With r2SCAN+rVV10//rev-vdW-DF2, we obtain for (CH3)2NNH2* → CH3N(CH2)NH2* + H* on Rh(111) already carrying 9.9 × 10¹⁴ CO/cm² (supercell area of 1.01 nm²) (remark: the same calculation in rev-vdW-DF2 missed its lab check on clean surfaces' barriers; the layer rearranges into a higher form than its reference, and a lower one may exist; the slab's lower magnetic state isn't used) a forward activation barrier from the adsorbed reactant of 0.85 eV and a ΔE_a,app (covered − clean), with gas-phase reference states of 0.02 eV. With r2SCAN ΔSCF on r2SCAN+rVV10 geometries, we obtain for an O atom (bonded to C and Si, and to Zr of the surface) of intact adsorbed SiMe3(OMe) on clean monoclinic ZrO2(-111) surface (coverage = 0.75/nm2) (remark: not checked against measurements; at best metastable, as a reacted form is lower) a core-level O 1s binding-energy shift (relative to O bonded to C and Si in gaseous SiMe3(OMe)) of 0.52 eV, an initial-state part of the O 1s shift (relative to O bonded to C and Si in gaseous SiMe3(OMe)) of 1.95 eV and a final-state (screening) part of the O 1s shift (relative to O bonded to C and Si in gaseous SiMe3(OMe)) of -1.43 eV. Calculations on Ti(OiPr)4 adsorbed on fluorinated rutile TiO2(110), with 5.2 terminal F and 5.2 bridging F per nm² (coverage 0.65 per nm², reacted: split into TiC9H21O3 (on F) and C3H7O (on Ti), 1 Ti-O bond opened) with HSE06-D3//r2SCAN+rVV10 (remark: not checked against measurements; depends on the slab's thickness; the surface is metastable, as it has a lower form; other products may be lower) yield a reactive adsorption energy from the gas (negative if exothermic) of -1.74 eV. Calculations on pyridine adsorbed on bare zinc-blende ZnS(110) (intact molecule, surface coverage 0.82 nm^-2) with r2SCAN+rVV10 yield a shortest N-Zn bond length between adsorbate and surface of 2.07 Å. With RPBE//r2SCAN+rVV10, we obtain for the reaction NH3(g) → NH2* + H* (dissociative adsorption; NH2 goes to the Ge adatom and H to the Ge rest atom) at an adatom and the nearest rest atom (bare Ge and bare Ge) on clean Ge(111)-2×2 with adatoms (1.66 nm² cell) (remark: not checked against measurements) a pre-reaction adsorption energy, negative when bound of -0.12 eV and a reaction energy ΔE, separated reactants → product of 0.02 eV. Calculations on the splitting of H2* into 2 H* on IrAl(110) terminated by both Al and Ir, with H precoverage of 11.7 per nm² (supercell area of 1.02 nm²) with optB88-vdW//rev-vdW-DF2 (remark: not checked against measurements) yield a reaction energy with each species adsorbed separately of -0.72 eV. With HSE06, we obtain for Al on B's site next to Be on B's site in h-BN (P63/mmc) (at the measured lattice, charge 0, spin 1/2, about C1 symmetry, nucleus: N with 1 B at 1.41 Å, 1 Be at 1.59 Å and 1 Al at 1.79 Å, with the most spin) an isotropic hyperfine parameter A_iso of ¹⁴N of 20.3 MHz, a nitrogen-14 anisotropic hyperfine parameter (A∥ − a)/2 of 35.1 MHz, a ¹⁴N nuclear quadrupole coupling constant of 5.28 MHz, a η of 0.23, a N↑ − N↓ in the atom's Voronoi cell of 0.705 electrons and a site-projected net spin of s character (PAW sphere) of 0.016 electrons. Calculations on N_O point defect close to the interface of amorphous HfO2 on amorphous InGaZn4O7 (1.7 Å deep in the a-HfO2 layer measured from interface 2, bonded to 3 Hf) with r2SCAN (remark: one site in one model; one charge is only metastable; includes a wider rearrangement of the stack; not converged with the cell's size; the same calculation in HSE06 missed its lab check) yield a (+5/+4) charge transition level above the a-InGaZn4O7 VBM of 1.47 eV, a (+5/-1) charge transition level above the a-InGaZn4O7 VBM of 1.33 eV and a (+4/+3) charge transition level above the a-InGaZn4O7 VBM of 2.14 eV. With rev-vdW-DF2, we obtain for the band of the Si-H stretch of SiH bonded to three C (4 modes per cell) at the reacting site after the step Si-H* + Hf(NMe2)4 → Si-Hf(NMe2)3* + HNMe2 on H-passivated 4H-SiC(0001) with one H per top-layer Si atom (1.0 nm² surface cell) (remark: not checked against measurements; the product may have lower forms) an IR intensity per cell from the dynamic dipole normal to the surface of 77 km/mol. With LAK on r2SCAN geometries, we obtain for a Ga atom (bonded to 5 O; 3.84 Å from the defect) at interstitial H (charge -1; as H on metal; nearest metals In at 1.8 Å, Ga at 2.0 Å, Zn at 2.0 Å, Ga at 2.8 Å and Ga at 3.1 Å) in amorphous InGaZnO_x (In/Ga/Zn molar ratio 3/2/1) (remark: such values missed their lab check; a learned potential made the glass; usually not the lowest form at this charge) a ⁷¹Ga quadrupole coupling constant (C_Q) of 23.3 MHz. Calculations on an In atom (with a share of the trapped electrons; neighbours O at 2.10, 2.17 and 2.28 Å; nearest metal Ga at 2.66 Å; 1.72 Å from the defect) at an O vacancy with one H 3.6 Å away (charge -1; as H on metal; the missing O was bonded to 1 In, 2 Ga and 1 Zn; the metals nearest to the vacant site are Ga at 1.3 Å, In at 1.7 Å, Zn at 2.7 Å, Ga at 3.1 Å and Zn at 3.3 Å) in amorphous InGaZnO_x (In/Ga/Zn molar ratio 2/1/3) with LAK on r2SCAN geometries (remark: such values missed their lab check, which had only other elements; a learned potential made the glass; metals trap two of the electrons, and in HSE06 such forms are almost never as stable as charge +1; the sign means little, as η is near 1) yield a C_Q(¹¹⁵In) of -325 MHz and a quadrupole asymmetry parameter η of 0.89. With HSE06, we obtain for substitutional Cd on the Sr site (CdSr) in Aurivillius-phase SrBi2Ta2O9 (Cmc21) a nearest-neighbour distance d_NN of Cd (neighbour: O), charge 0 of 2.31 Å and an off-center distance of the Cd dopant, charge state 0 of 0.09 Å. With r2SCAN+rVV10//rev-vdW-DF2, we obtain for Hf(NH2)F4(a) → Hf(NH2)F3(a) + F(a) on HfN(100)-Hf/N (remark: the same calculation in rev-vdW-DF2 missed its lab check) a forward activation barrier from the adsorbed reactant of 1.45 eV. Calculations on the reaction Ru(CH2CHCH2)2(cod)* → Ru(CH2CHCH2)(CH2CHCH)(cod)* + H* on Ru(0001) precovered with 7.5 O per nm² (1.59 nm² cell, cod: 1,5-cyclooctadiene) with r2SCAN+rVV10//rev-vdW-DF2 (remark: the same calculation in rev-vdW-DF2 missed its lab check on clean surfaces' barriers; any barrier to entering the layer is left out) yield a transition-state energy relative to the gas-phase reactant of -1.14 eV. Calculations on an O atom (bonded to 1 Si at 1.60 Å and 1 Ga at 1.83 Å with an angle of 124°; 3.6 Å from the defect's centre; 0.7 Å into the amorphous SiO2 from the interface) at an N vacancy with added 2 H (charge +1; 0.3 Å into the amorphous SiO2 from the interface) in a stack of SiO2/GaN(1-100) with r2SCAN ΔSCF on HSE06 geometries (remark: atoms' shifts narrowly missed their lab check; one small model of the interface; atoms move off their sites; a lower structure may be missing) yield an E_B(O 1s, with defect) − E_B(O 1s, same atom without defect) of 0.43 eV. Calculations on an isolated slab of 6 cation layers cleaved from bulk rutile SnO2 (P42/mnm) along the (110) plane (2×1 cell, bare, 2 Al_Sn + 1 V_O per 43 Å² cell, dopants in the second cation layer) with PBEsol on r2SCAN+rVV10 geometries (remark: the same calculation in r2SCAN+rVV10 missed its lab check) yield an energy change on moving Al from the slab center to the given site (negative if downhill) of 0.095 eV per Al. Calculations on gaseous Y(NEtMe)2(OH)⁺ (doublet, rearranged, cation of: bis(ethylmethylamido)(hydroxo)yttrium) with ωB97X-D3(BJ) yield a net Hirshfeld charge on the Y atom of 0.82 e and a Hirshfeld atomic spin population of yttrium of 0.02. With HSE06 on r2SCAN geometries, we obtain for a Ga atom (bonded to 5 O; 3.78 Å from the defect) at interstitial H (charge -1; as H on metal; nearest metals In at 1.8 Å, In at 1.9 Å, In at 2.9 Å, In at 3.0 Å and Ga at 3.7 Å) in amorphous In-Ga oxide (In:Ga = 2:1) (remark: such values missed their lab check; a learned potential made the glass; usually not the lowest form at this charge) a ⁷¹Ga quadrupole coupling constant (C_Q) of -19.2 MHz. With HSE06, we obtain for an adjacent in-plane (C_S)2 pair in free-standing monolayer 2H-MoS2 (remark: the spin is unsure; may be a broken-symmetry spin state; such sites, shapes and spins missed their lab check) a M_tot (spin only, q = -2) of 0.0 μ_B. Calculations on the gas-phase protolysis SiCl3I + HI → SiCl2I2 + HCl with ωB97X-D3(BJ) yield a reacting Si-Cl bond length in reactant 1 of 2.02 Å, a Si-Cl Mayer BO (reacting bond, reactant 1) of 1.25, a q(Si) (Hirshfeld, reactant 1) of 0.29 e, a length of the hydrogen–iodine bond that reacts in the second reactant of 1.61 Å and a MBO of the reacting H–I bond in reactant 2 of 0.99. With r2SCAN, we obtain for Bi diffusing by the vacancy mechanism in Nb2N (P-31m) (substitutional on the Nb site, paired with a Nb vacancy, chemical potentials limited by the elemental phases or spontaneous vacancy formation, competing compounds neglected) (remark: this method missed its lab check; diffusion in real samples may be far faster) an activation energy of diffusion with equilibrium vacancies, Nb-rich of 5.46 eV and an activation energy of diffusion with equilibrium vacancies, N-rich of 3.88 eV. With HSE06 + transition-state theory with a kT/h prefactor, we obtain for silicon dangling bond with two Si neighbors and one O neighbor, near the interface between Si(001) and HfSiO4 (0.7 Å into the Si from interface 1, the upper (001) face of Si against HfSiO4, total charge 0, reaction: Si• + H2O → Si-OH + H) (remark: one path at one site in one model; the released atom ends up bonded, not free; more than one step, with one saddle converged; not checked against measurements) a log10 of the reverse-reaction rate per second with zero-point vibrational energy correction, 125 °C of 1.7 and a log10 of the reverse-reaction rate per second with zero-point vibrational energy correction, 400 °C of 6.5. Calculations on the reaction Si-O + HBr → Si-Br + H-O of one molecule with one Si-O bond in BPSG with an atomic ratio B:P:Si = 3:2:14 (modeled as Si28B6P4O75) (for the bond with the lowest-energy transition state found) with r2SCAN on r2SCAN+rVV10 geometries (remark: barely checked against measurements; the glass is a bond-switching model; probably about 0.2 eV too low, to judge by coupled cluster on molecules; a higher saddle may lie on the way) yield a barrier to reaction from the molecule's energetically most favourable state beside the bond of 1.05 eV. Calculations on gaseous MoCpCl(CO)3 (name: tricarbonylchloro(cyclopentadienyl)molybdenum) with G0W0@ωB97X-D3(BJ)//ωB97X-D3(BJ) (remark: not checked against measurements) yield a BE of occupied level 7 (levels counted from the highest, degeneracies grouped) of 11.1 eV, a BE of occupied level 8 (levels counted from the highest, degeneracies grouped) of 13.8 eV, a BE of occupied level 9 (levels counted from the highest, degeneracies grouped) of 14.1 eV, a BE of occupied level 10 (levels counted from the highest, degeneracies grouped) of 14.5 eV, a BE of occupied level 11 (levels counted from the highest, degeneracies grouped) of 14.8 eV and a BE of occupied level 12 (levels counted from the highest, degeneracies grouped) of 15.1 eV. With r2SCAN on HSE06 geometries, we obtain for Rh on Hf's site in HfZrO4 (Pc) (polar orthorhombic phase, Hf and Zr in alternate (001) planes, charge 0, spin 1/2, about C1 symmetry, nucleus: Zr with 7 O at 2.06 to 2.29 Å, 3.62 Å from the atom with the most spin) (remark: not checked against measurements) a C_Q(⁹¹Zr) of 16.4 MHz. With HSE06 on r2SCAN geometries, we obtain for an In atom (bonded to 6 O; 3.83 Å from the defect) at an O vacancy (charge 0; the missing O was bonded to 2 In and 1 Zn; nearest metals In at 1.8 Å, Zn at 2.0 Å, In at 2.1 Å, In at 3.5 Å and Ga at 3.5 Å) in amorphous In-Ga-Zn oxide (In:Ga:Zn = 4:2:3) (remark: such values missed their lab check, which had only other elements; a learned potential made the glass; the sign means little, as η is near 1) a C_Q(¹¹⁵In) of -87 MHz. With HSE06, we obtain for substitutional Hg on the Si site (HgSi) in α-quartz SiO2 (P3221) (charge +1, spin 3/2, about C1 symmetry, nucleus: Si with 4 O at 1.59 to 1.67 Å, 1.67 Å from the atom with the most spin) (remark: a lower, rearranged state exists; the ground state is unsure; the isotropic part lacks core polarization) a ²⁹Si isotropic hyperfine coupling constant of 13.2 MHz and a b(²⁹Si) (A∥ = a + 2b) of -0.36 MHz. With HSE06 ΔSCF on r2SCAN geometries, we obtain for a Ga atom (with a share of the trapped electrons; neighbours O at 1.86, 1.87 and 2.05 Å; nearest metal Zn at 2.40 Å; 2.12 Å from the defect) at an O vacancy with one H 2.5 Å away (charge -1; as H on metal; the missing O was bonded to 2 Ga and 2 Zn; the metals nearest to the vacant site are Zn at 1.6 Å, Ga at 2.1 Å, Ga at 2.2 Å, Zn at 2.4 Å and Ga at 3.6 Å) in amorphous oxide of Ga and Zn in the atomic ratio 2:1 (remark: not checked against measurements; a learned potential made the glass; metals trap two of the electrons; without the cell's charged background, about 0.2 eV higher per unit of positive charge) a Ga 2p chemical shift in binding energy, referenced to the average of all Ga sites in the defect-free film of -1.03 eV. With harmonic transition-state theory on RPBE//rev-vdW-DF2, we obtain for the reaction Al(acac)(CH3)2* → Al(acac)(CH3)* + CH3* on Al/Cu-terminated θ-CuAl2(101) (acac: acetylacetonate) a base-10 logarithm of the per-site reverse rate constant in s⁻¹ at 300 °C and unit coverages of 1.6 and a log10 of the fraction of gas-phase collisions with the surface that lead to reaction at 300 °C of -19.7. Calculations on the etch step (*Si)(*SiH)2Si(NH2) + H2O(g) → (*Si)(*SiH)Si(NH2)(OH) + *SiH2 (H2O breaking the Si-Si chain bond) on (110)-oriented silicon in which every top surface atom carries one H atom (cell area 1.25 nm²) with HSE06-D3(BJ)//r2SCAN+rVV10 with a ωB97M-V cluster correction (remark: not checked against measurements) yield an initial-state adsorption energy E_ad (negative for binding) of -0.27 eV and a ΔE (separated reactants → product) of 0.23 eV. With r2SCAN, we obtain for an O atom (neighbours Ga at 1.82 Å (which has 4 O), Ga at 1.83 Å (4 O), Ga at 2.18 Å (5 O); 2.43 Å from the defect) at an O vacancy (charge +2; the missing O was bonded to 3 Ga; nearest metals Ga at 1.9 Å, Ga at 2.1 Å, Ga at 2.4 Å, Ga at 3.5 Å and Ga at 3.5 Å) in a-Ga2O3 (remark: not checked against measurements; a learned potential made the glass; without the cell's charged background, about 0.2 eV higher per unit of positive charge; with the core hole its sign may differ) an O 1s binding energy shift in the initial-state approximation, relative to the O mean in the pristine film of 0.08 eV and a defect-induced initial-state shift in the O 1s binding energy of the same atom of 0.85 eV. Calculations on the bcc W Σ3 (112)[1-10] coherent twin boundary with B at the boundary (number of solute atoms per unit GB area = 1.36 nm⁻²) with PBEsol (remark: the same calculation in r2SCAN missed its lab check) yield a most negative segregation energy among the sites, from the most stable site in bulk W (negative = attractive) of -1.64 eV.